{"formula": "(110) SrTiO₃/SrZrO₃ perovskite SL", "case": "alternating 3 and 1 cation planes, zero stress, space group P21", "xc": "r2SCAN+rVV10", "remark": "not checked against measurements", "greatest distance of any O atom from its ideal site [Å]": 0.43}